Calculated properties

r2SCAN meta-GGA predicts that a sodium atom occupying an antimony lattice site in permingeatite (Cu3SbSe4) (1 of 4 replaced) has a cell length a of 5.641 angstrom, a c lattice constant of 11.37 angstrom, a mean distance between the dopant and its 4 nearest neighbours of 2.744 angstrom and an atomic volume change ΔΩ/Ω0 of -0.156 %. r2SCAN meta-GGA gives a lithium atom occupying a cobalt lattice site in χ-WCo3 (1 of 18 replaced) a cell length a of 5.062 angstrom, a c lattice constant of 4.092 angstrom, a mean distance between the dopant and its 12 nearest neighbours of 2.534 angstrom and an atomic volume change ΔΩ/Ω0 of -0.304 %. r2SCAN meta-GGA predicts that InGaZnO4 (IGZO) (R3m, #160) has a cell length a of 3.319 angstrom and a c lattice constant of 25.80 angstrom. r2SCAN meta-GGA predicts that LaNiCuGa (R3m) has a cell length a of 4.219 angstrom, a c lattice constant of 14.73 angstrom, a ρ of 7.260 g/cm^3, an average nearest-neighbour interatomic distance of 2.550 angstrom and a closest atom–atom distance of 2.441 angstrom. r2SCAN meta-GGA gives Co2PtNi (I4/mmm, #139) a cell length a of 3.592 angstrom, a c lattice constant of 7.464 angstrom, a ρ of 12.82 g/cm^3, an average nearest-neighbour interatomic distance of 2.540 angstrom and a closest atom–atom distance of 2.540 angstrom. r2SCAN meta-GGA predicts that an iridium atom occupying a platinum lattice site (next to 12 Pt) in Pt7Sn (Fm-3m, #225) (1 of 28 replaced) has a cell length a of 7.960 angstrom, a mean distance between the dopant and its 12 nearest neighbours of 2.793 angstrom and an atomic volume change ΔΩ/Ω0 of -0.251 %. DFT (PBEsol) predicts that a zinc atom occupying an iron lattice site (site 2 of 2) in MnFe6Ge (P-6m2, #187) (1 of 18 replaced) (remark: doubtful) has a cell length a of 4.996 angstrom, a c lattice constant of 4.025 angstrom, a mean distance between the dopant and its 12 nearest neighbours of 2.524 angstrom and an atomic volume change ΔΩ/Ω0 of 1.877 %. r2SCAN meta-GGA gives Ca2Pd4Ga3Si (P-4m2, #115) a cell length a of 4.128 angstrom and a c lattice constant of 10.79 angstrom. DFT (PBEsol) predicts that a (111) film of ThPb3 (about 11 Å thick) has a cell length a of 6.839 angstrom, an average nearest-neighbour interatomic distance of 3.277 angstrom and a distance between the outermost atomic planes of 8.638 angstrom. r2SCAN meta-GGA gives RuBi2 (Pnnm, #58) a cell length a of 6.219 angstrom, a b of 6.959 angstrom, a c lattice constant of 3.336 angstrom, a ρ of 11.94 g/cm^3, an average nearest-neighbour interatomic distance of 2.730 angstrom and an avg. distance from Bi to its 6 NNs of 2.999 angstrom. HSE06 hybrid DFT predicts that a lead atom occupying a germanium lattice site in rutile germanium dioxide (P4_2/mnm, #136) (12.5% Pb doping) has a cell length a of 4.491 angstrom, a c lattice constant of 2.921 angstrom, a mean distance between the dopant and its 6 nearest neighbours of 2.078 angstrom and an atomic volume change ΔΩ/Ω0 of 5.928 %. r2SCAN meta-GGA gives a tin atom occupying an arsenic lattice site in In5N2PAs2 (Cm, #8) (1 of 6 replaced) a cell length a of 6.834 angstrom, a b of 20.33 angstrom, a c lattice constant of 3.890 angstrom, a mean distance between the dopant and its 4 nearest neighbours of 2.742 angstrom and an atomic volume change ΔΩ/Ω0 of 1.233 %. r2SCAN meta-GGA predicts that a rhenium atom occupying a platinum lattice site (next to 3 Pt and 3 Te) in mitrofanovite Pt3Te4 (R-3m, #166) (1 of 12 replaced) has a cell length a of 4.014 angstrom, a c lattice constant of 37.25 angstrom, a mean distance between the dopant and its 6 nearest neighbours of 2.675 angstrom and an atomic volume change ΔΩ/Ω0 of 1.052 %. DFT (PBEsol) predicts that CaIrGa3 (I4mm, #107) has a cell length a of 4.218 angstrom and a c lattice constant of 10.66 angstrom. r2SCAN meta-GGA gives an iodine atom occupying a tellurium lattice site (site 1 of 5) in Mg2Cd4SeTe5 (P3m1, #156) (1 of 15 replaced) a cell length a of 4.608 angstrom, a c lattice constant of 22.35 angstrom, a mean distance between the dopant and its 4 nearest neighbours of 3.075 angstrom and an atomic volume change ΔΩ/Ω0 of 1.984 %. r2SCAN meta-GGA gives SnAsTe3 (P-1, #2) a cell length a of 4.084 angstrom, a b of 7.599 angstrom and a c lattice constant of 10.72 angstrom. r2SCAN meta-GGA gives HgCd2 (I4/mmm, #139) a cell length a of 3.978 angstrom, a c lattice constant of 8.669 angstrom, a ρ of 10.30 g/cm^3, an average nearest-neighbour interatomic distance of 2.886 angstrom and a closest atom–atom distance of 2.881 angstrom. Experiment gives it a = 3.965, c = 8.607 Å (MoSi2 type). r2SCAN meta-GGA predicts that a niobium atom occupying a scandium lattice site (site 3 of 3) in YSc3Cu4 (P4/mmm, #123) (1 of 12 replaced) has a cell length a of 4.645 angstrom, a c lattice constant of 6.591 angstrom, a mean distance between the dopant and its 8 nearest neighbours of 2.646 angstrom and an atomic volume change ΔΩ/Ω0 of -0.698 %. r2SCAN meta-GGA predicts that NaFeAlH6 (P312, #149) has a cell length a of 4.269 angstrom and a c lattice constant of 5.068 angstrom. r2SCAN meta-GGA predicts that RbNaCuAs (P2_1/m, #11) has a cell length a of 6.407 angstrom, a b of 5.348 angstrom and a c lattice constant of 6.537 angstrom. DFT (PBEsol) gives PdAg5Sn2 (P3m1, #156) a cell length a of 3.064 angstrom, a c lattice constant of 18.11 angstrom, a ρ of 9.962 g/cm^3, an average nearest-neighbour interatomic distance of 2.817 angstrom and a closest atom–atom distance of 2.698 angstrom. r2SCAN meta-GGA predicts that WSi4C5 (R3m, #160) has a cell length a of 3.090 angstrom and a c lattice constant of 39.39 angstrom. r2SCAN meta-GGA gives In substituting for Pd (site 2 of 3) in La2Pd4Al3Si (P-4m2) (1 in 16) a cell length a of 4.383 angstrom, a c lattice constant of 10.20 angstrom, a mean distance between the dopant and its 4 nearest neighbours of 2.700 angstrom and an atomic volume change ΔΩ/Ω0 of 1.150 %. r2SCAN meta-GGA predicts that TaCo (Cmcm) has a cell length a of 4.968 angstrom, a b of 8.293 angstrom, a c lattice constant of 8.079 angstrom, a ρ of 14.36 g/cm^3, an average nearest-neighbour interatomic distance of 2.527 angstrom and a closest atom–atom distance of 2.381 angstrom. HSE06 hybrid DFT predicts that As2S5 (Fdd2) has a cell length a of 11.48 angstrom and a b of 23.00 angstrom. r2SCAN meta-GGA gives Ti substituting for Hf (8-fold site) in Hf5Ir3 (P63/mcm) (1 in 20) a cell length a of 7.934 angstrom, a c lattice constant of 5.465 angstrom, a mean distance between the dopant and its 8 nearest neighbours of 2.732 angstrom and an atomic volume change ΔΩ/Ω0 of -0.943 %. r2SCAN meta-GGA gives P substituting for As in rock-salt InAs (Fm-3m) (1 in 16) a cell length a of 5.672 angstrom, a mean distance between the dopant and its 6 nearest neighbours of 2.776 angstrom and an atomic volume change ΔΩ/Ω0 of -0.611 %. r2SCAN meta-GGA gives a magnesium atom occupying a cobalt lattice site in Mn2CoGe (F-43m, #216) (1 of 8 replaced) (remark: doubtful: the run may have ended in a false, metastable or unconverged electronic or spin state) a cell length a of 5.987 angstrom, a mean distance between the dopant and its 8 nearest neighbours of 2.756 angstrom and an atomic volume change ΔΩ/Ω0 of 2.007 %. DFT (PBEsol) predicts that AuCuF6 (P2_1/c, #14) has a cell length a of 5.375 angstrom, a b of 5.504 angstrom, a c lattice constant of 9.382 angstrom, a ρ of 5.466 g/cm^3, an average nearest-neighbour interatomic distance of 1.951 angstrom and an interaxial angle β in the conventional cell of 124.9 degrees. r2SCAN meta-GGA predicts that an indium atom occupying a zinc lattice site (site 1 of 5) in CdZn5SSe5 (P3m1, #156) (1 of 15 replaced) has a cell length a of 4.054 angstrom, a c lattice constant of 20.03 angstrom, a mean distance between the dopant and its 4 nearest neighbours of 2.737 angstrom and an atomic volume change ΔΩ/Ω0 of 2.453 %. r2SCAN meta-GGA gives Zr5N2 (P-1, #2) a cell length a of 5.524 angstrom, a b of 6.246 angstrom and a c lattice constant of 7.759 angstrom. DFT (PBEsol) gives a barium atom occupying a potassium lattice site in KIBr6 (C2/m, #12) (1 of 4 replaced) a cell length a of 8.389 angstrom, a b of 11.37 angstrom, a c lattice constant of 6.483 angstrom, a mean distance between the dopant and its 6 nearest neighbours of 3.288 angstrom and an atomic volume change ΔΩ/Ω0 of -2.832 %.